Computed values

compound; space group; method; ΔEf [eV/atom]
CsCr2ThO8; P-1; r²SCAN+U; -2.42